At the r2SCAN-D4//ωB97X-D3(BJ) level, the gas-phase reaction SiCl3(CH2CH2CH3) + HOSiH2OSiH2OH → SiCl2(CH2CH2CH3)(OSiH2OSiH2OH) + HCl (path: proton relay through the neighboring OH; second reactant: a molecular model of a pair of neighbouring silanols; surface modeled: silica) (remark: not checked against measurements; the direct proton transfer may be lower; part of the path wasn't followed, so the barrier may be higher) shows an activation enthalpy at 298 K (from separated reactants, singlet path) of 49.5 kJ/mol.
According to r2SCAN ΔSCF on HSE06 geometries, an O atom (bonded to 3 Al at 1.74 to 1.79 Å; 2.3 Å from the defect's centre; 5.2 Å into the amorphous Al2O3 from the interface) at an O vacancy (charge 0; 4.2 Å into the amorphous Al2O3 from the interface) in a stack of non-crystalline Al2O3 layer over a non-crystalline In3GaZn2O8 underlayer (remark: atoms' shifts narrowly missed their lab check; one small model of the interface; includes this model's interface dipole) has a core-level O 1s binding-energy shift (relative to the mean line inside the amorphous In3GaZn2O8 without the defect) of 1.03 eV.
According to ωB97M-V without VV10//ωB97X-D3(BJ), gaseous PH2(NH2) (name: aminophosphine) has a dipole moment of 1.51 D.
According to r2SCAN+rVV10//rev-vdW-DF2, *Ru(CH3)Cl3 + *H → *RuCl3 + *CH4 on Ru(0001) (remark: the same calculation in rev-vdW-DF2 missed its lab check; the saddle is only one stage's, and another may be higher; DFT didn't follow the whole path; the top lies below the separated reactants or products) has an activation barrier from the separately adsorbed reactants of 0.74 eV.
According to optB86b-vdW, an AbA CaC-stacked van der Waals heterostructure of monolayer WSSe (Se-W-S, Se side down) on monolayer WSe2 (registry given bottom first, anions in caps, strained to a shared lattice constant a) (remark: not checked against measurements) has a calculated band gap of 1.37 eV.
According to r2SCAN ΔSCF on r2SCAN+rVV10 geometries, a C atom (in C5H9O2; bonded to 2 C and O) of reacted acetylacetone (enol) (turned into C5H9O2 (with H from the slab, on Si)) on H-covered Si(100)-p(2×1) with all dimers doubly occupied (one H per dimer Si) (areal coverage of 0.85 per square nanometer) (remark: other products may be lower) has a core-level C 1s binding energy (from the vacuum level of the adsorbate-free surface, calibrated to one measured line) of 290.66 eV.
At the RPBE//r2SCAN+rVV10 level, the reaction AsH3(g) → AsH2* + H* (dissociative adsorption; AsH2 goes to the Ga atom and H to the Si atom) at the two atoms of one dimer (bare Si and bare Ga) on adsorbate-free Si(001)-(2×1) (2.36 nm² supercell) (remark: not checked against measurements; the adsorbed state is at another site) shows an adsorption energy before reaction (negative if bound) of -0.37 eV.
According to r2SCAN+rVV10//rev-vdW-DF2, Ir(acac)3 adsorbed on Si-terminated IrSi(011) (axes b < a < c) (acac: acetylacetonate) (remark: the same calculation in rev-vdW-DF2 missed its lab check on binding energies) has a harmonic free energy of adsorption at 10 Pa (200 °C) of -0.83 eV, a harmonic free energy of adsorption at 10 Pa (300 °C) of -0.48 eV and a harmonic free energy of adsorption at 10 Pa (400 °C) of -0.12 eV.
According to r2SCAN with semicore states, an In atom (bonded to 5 O at 2.06 to 2.23 Å) in amorphous InGaZnO4 quenched at 3 K/ps (undefected host, quenched structure no. 2) (remark: such values missed their lab check, which had only other elements; a learned potential made the glass; the sign means little, as η is near 1) has a quadrupole coupling C_Q of ¹¹⁵In of 263 MHz.
At the ωB97M-V//ωB97X-D3(BJ) level, gaseous HfCl2(NHtBu) (name: (tert-butylamido)dichlorohafnium) (remark: not checked against measurements) shows an adiabatic electron affinity of 0.89 eV.
According to HSE06-D3(BJ)//r2SCAN+rVV10, the reaction Ga* + 3 F* + 2 Hhfac(g) → Ga vacancy + GaF(hfac)2(g) + 2 HF(g) at a top Ga atom (originally bonded to 6 F) on GaF3(01-12) at its sixfold site (2.01 nm² cell) (remark: r2SCAN+rVV10 missed its lab check on which materials etch) has an overall reaction energy per atom removed of 3.12 eV.
According to transition-state theory on rev-vdW-DF2//r2SCAN+rVV10, the reaction N-H* + MoO2Cl2 → N-MoO2Cl* + HCl on (111)-oriented TiN terminated by a full monolayer of NH instead of the next plane of nitrogen (0.93 nm² periodic slab, gas held at 10 Pa) (remark: this method missed its lab check on sticking probabilities; crowded by its periodic images; the adsorbed molecule is an ion) has a Arrhenius activation energy of the reaction from the adsorbed state (250 °C) of 1.05 eV and a log10 of the rate constant of the reaction from the adsorbed state in s⁻¹ (250 °C) of 1.2.
At the r2SCAN on r2SCAN+rVV10 geometries level, an N atom (in C7H12HfNO; bonded to 2 C and Hf, and to Hf of the surface) of the adsorbed product of the step O-Hf(C5H5)(NMe2)2* + H2O → O-Hf(C5H5)(NMe2)(OH)* + HNMe2 (earlier: HfCp(NMe2)3 binds at O-H and loses NMe2 as HNMe2) on HfO2(-111) (monoclinic, hydroxylated, 2.3 terminal OH nm⁻² + 2.3 bridging OH nm⁻²) (areal coverage of 0.76 per square nanometer) (remark: the product may have lower forms) shows a Bader charge of N (ground state) of -1.29 e, a Bader charge of N (with the core hole, counting its charge) of -1.21 e and an adsorbate's gain of Bader electrons with the core hole (which overstates the charge transfer) of 0.21.
According to r2SCAN with half a core hole, an O atom (neighbours Ga at 1.86 Å (which has 4 O), Zn at 1.90 Å (4 O), Zn at 1.94 Å (4 O)) in a-In–Ga–Zn–O with cation ratio In:Ga:Zn = 5:1:3 (no defects, quench #2, broadening = 1 eV, energy calibrated to expt. ZnO peak) (remark: not checked against measurements; a learned potential made the glass) has a peak cross-section of the O K-edge absorption (1st of 3 peaks) of 0.94 Mb, a peak cross-section of the O K-edge absorption (2nd of 3 peaks) of 1.18 Mb and a peak cross-section of the O K-edge absorption (3rd of 3 peaks) of 0.49 Mb.
According to HSE06 on r2SCAN geometries, a Zn atom (bonded to 4 O; 3.27 Å from the defect) at interstitial H (charge -1; as a hydroxyl; nearest metals Ga at 2.4 Å, Zn at 2.6 Å, In at 3.0 Å, Ga at 3.1 Å and Zn at 3.3 Å) in amorphous In-Ga-Zn oxide (In:Ga:Zn = 1:3:2) (remark: such values missed their lab check; a learned potential made the glass; metals trap two of the electrons, and in HSE06 such forms are almost never as stable as charge +1; includes a lasting rearrangement of the glass) has a quadrupole coupling C_Q of ⁶⁷Zn of 22.6 MHz.
At the B3LYP-D4/C-PCM level, the intermediate in the aqueous cleavage of the Ga-N bond of [Ga(OH)3-NH2]⁻ (a cluster model of GaN in an alkali) by H3PO4 (3 further explicit waters, etchant at 1 mol/L, a path on which the metal first binds the new group; at this point: with the bond whole and a new group other than water on the metal) shows a Ga-N distance (bond to the leaving group) of 1.986 Å.
At the transition-state theory on ωB97M-V//r2SCAN+rVV10 level, the reaction [C4H10N]H* + Ru(EtCp)2 → [C4H10N]Ru(EtCp)* + EtCpH (Ru(EtCp)2 = bis(ethylcyclopentadienyl)ruthenium) at a full inhibitor layer of butylamine (bound by BuNH2 → C4H11N*; 1.7 per nm²) on a-Si3N4 with 4.3 NH2/nm² and 4.3 NH/nm² (1.16 nm² periodic slab, gas held at 10 Pa) (remark: not checked against measurements; a spectator ligand has slipped on or left its metal; an unconfirmed saddle; its edge-sharing tetrahedra may be unusually reactive; one patch of a glass that a learned potential made; other bonds change too; the slab has a lower form; with estimated vibrations) shows a log10 of the net rate per site in s⁻¹, ignoring competing reactions (150 °C) of -36.6, a log10 of the net rate per site in s⁻¹, ignoring competing reactions (250 °C) of -29.6 and a log10 of the net rate per site in s⁻¹, ignoring competing reactions (350 °C) of -25.1.
According to ωB97X-D3(BJ), gaseous Ge(SiCl3)Cl3⁺ (doublet, cation of: trichloro(trichlorosilyl)germane) has a Hirshfeld charge on the Ge atom of 0.42 e, a Hirshfeld charge on the trichlorosilyl ligand of 0.53 e, a Hirshfeld charge on each lone Cl on the central Ge of 0.02 e, a Hirshfeld spin population on the Ge atom of 0.24, a Hirshfeld spin population on the trichlorosilyl ligand of 0.47 and a Hirshfeld spin population on each lone Cl on the central Ge of 0.1.
At the r2SCAN level, a Zn atom (bonded to 4 O; 3.44 Å from the defect) at an O vacancy (charge +2; the missing O was bonded to 1 In and 2 Ga; nearest metals In at 2.2 Å, Ga at 2.2 Å, Ga at 2.3 Å, In at 3.4 Å and Zn at 3.4 Å) in amorphous In-Ga-Zn oxide (In:Ga:Zn = 2:3:1) (remark: such values missed their lab check; a learned potential made the glass) shows a quadrupole coupling C_Q of ⁶⁷Zn of 13.9 MHz and a field-gradient asymmetry η of 0.42.
At the scalar-relativistic r2SCAN level, an isolated pair of neutral H and Ga atoms (lowest electronic state found, the interaction energy over the bare nuclei's repulsion) (remark: not checked against measurements) shows a screening function (1.2 Å apart) of -0.00217 and a screening function (1.3 Å apart) of -0.00530.
At the detailed balance with unit sticking on rev-vdW-DF2 level, cyclo[CH(SiI3)CHCHCHCH] adsorbed on the Si-terminated (112) surface of tetragonal MoSi2 (remark: this method missed its lab check on binding energies) shows a log10 of the desorption rate constant in s⁻¹ (200 °C) of -2.3, a log10 of the desorption rate constant in s⁻¹ (300 °C) of 1.6 and a log10 of the desorption rate constant in s⁻¹ (400 °C) of 4.3.
According to rev-vdW-DF2//r2SCAN+rVV10, the removal of one surface atom as NiCl2(g) on clean NiAl(110) surface after uptake of 17.3 Cl atoms/nm² (0.92 nm² supercell) (remark: not checked against measurements; a rebuilt layer, which a real surface needn't reach; an upper bound) has a removal energy (at the easiest site found, with any ligands taken from the surface) of 3.23 eV.
According to rev-vdW-DF2, Ti(CH2)Cl3 adsorbed on Al-terminated γ-TiAl(110) (remark: this method missed its lab check) has a formation energy (against Ti(s), CH4(g), HCl(g) and H2(g)) of -4.68 eV.
At the transition-state theory on r2SCAN+rVV10 level, one triplet O2 molecule in SiO2 in non-crystalline form (one cell, at the bottleneck, ring composition Si9O9, d(center–nearest atom, pristine glass) = 2.25 Å, contact d_min(O···O) = 2.56 Å) (remark: not checked against measurements; a learned potential made the glass; the search can miss sites where the gas takes an electron or reacts; uncertain by an order of magnitude or more) shows a log10 of the permeability in mol/(m s Pa) (that cell's, dilute gas, 25 °C) of -25.8, a log10 of the permeability in mol/(m s Pa) (that cell's, dilute gas, 200 °C) of -21.9, a log10 of the permeability in mol/(m s Pa) (that cell's, dilute gas, 400 °C) of -19.9 and a log10 of the permeability in mol/(m s Pa) (that cell's, dilute gas, 900 °C) of -17.7.
At the RPBE on rescaled rev-vdW-DF2 geometries level, Cu in place of one Ir atom in the top plane of the stepped Ir(211) surface (remark: the same calculation in rev-vdW-DF2 missed its lab check on pure metals) shows a substitution energy (Cu taken from solid Cu, Ir returned to solid Ir) of -0.44 eV and a segregation energy (from the like site 4.6 Å deep, negative if this site is favored) of -0.98 eV.
According to PBEsol on HSE06 geometries, interstitial H (charge +1; 1.0 Å into the Si from the interface; nearest its centre are H at 0.0 Å, Si at 1.6 Å and Si at 1.7 Å) in a stack of Si4O5N2 on Si(001) (remark: atoms' shifts narrowly missed their lab check; one small model of the interface) has an initial-state Si 2p binding-energy shift caused by the defect (one atom 1.6 Å from the defect's centre) of 0.99 eV, an initial-state Si 2p binding-energy shift caused by the defect (one atom 1.7 Å from the defect's centre) of 0.93 eV, an initial-state O 1s binding-energy shift caused by the defect (one atom 2.5 Å from the defect's centre) of 0.72 eV, an initial-state O 1s binding-energy shift caused by the defect (one atom 2.6 Å from the defect's centre) of 0.76 eV, an initial-state Si 2p binding-energy shift caused by the defect (one atom 3.1 Å from the defect's centre, the lower in value of 2 sorts there) of 0.42 eV and an initial-state Si 2p binding-energy shift caused by the defect (one atom 3.1 Å from the defect's centre, the higher in value of 2 sorts there) of 0.69 eV.
According to r2SCAN, the jump of one matrix silicon atom into an adjacent vacant silicon site in vanadium disilicide (space group P6_222, No. 180) (jump vector (0.33, 0.65, 0) in fractional coordinates, jump length 2.56 Å) (remark: not checked against measurements) has an energy barrier of 0.51 eV.
According to LAK ΔSCF on r2SCAN geometries, a Hf atom (bonded to 7 O at 2.09 to 2.27 Å; 2.3 Å from the defect's centre; 2.8 Å into the orthorhombic Hf0.5Zr0.5O2 from the electrode's outer plane that the polarization points away from) at an O vacancy (3.9 Å into the orthorhombic Hf0.5Zr0.5O2 from the electrode's outer plane that the polarization points away from) in a stack of orthorhombic Hf0.5Zr0.5O2 between W(001) electrodes with 6.0 more O per nm² (remark: atoms' shifts narrowly missed their lab check; one small model of the interface; the stack has a lower, rebuilt form; includes a wider rearrangement of the stack; a final state screened by an electron from the metal, up to 1 eV under the poorly screened one; the shift's zero is unsure by a few tenths of an eV; the frozen core made Hf's shifts 21% too large in test molecules) has a core-level Hf 4f binding-energy shift (relative to the mean line 3 to 5.5 Å from the metal in the orthorhombic Hf0.5Zr0.5O2 without the defect) of -0.13 eV.
According to HSE06, interstitial F in amorphous In-Ga-Zn oxide (In:Ga:Zn = 2:1:1) (at a site where it rests at charge -1 as a fluoride ion, with F bonded to Ga at 1.99 Å, In at 2.19 Å, Fermi level at the conduction band minimum, against ½F2) (remark: a learned potential made the glass; not checked against measurements; one site in one model) has a formation energy (charge -1) of -2.92 eV.
According to HSE06 on r2SCAN geometries, an O atom (bonded to 1 In and 3 Zn; 3.22 Å from the defect) at an O vacancy holding one H (charge +1; as H on metal; the missing O was bonded to 1 Ga and 2 Zn; nearest metals Zn at 1.7 Å, Zn at 1.8 Å, Ga at 2.6 Å, Zn at 3.1 Å and Ga at 3.2 Å) in amorphous In-Ga-Zn oxide (In:Ga:Zn = 1:1:2) (remark: such values missed their lab check; a learned potential made the glass) has a quadrupole coupling C_Q of ¹⁷O of -3.09 MHz.
According to rev-vdW-DF2//r2SCAN+rVV10, trimethylaluminium adsorbed on Cu2O(100) with 5.6 bridging OH per nm² (a model of copper's native oxide) (1.43 nm² cell) (remark: not checked against measurements) has a molecular adsorption energy (negative if bound) of -1.15 eV.
At the r2SCAN+rVV10 level, single Ta atom on freestanding monolayer h-BN with one B vacancy (initial adsorption site, periodic layer of 71 atoms per supercell) shows a highest filled level relative to the vacuum (on the atom's side) of -3.31 eV and a lowest empty level relative to the vacuum (on the atom's side) of -2.60 eV.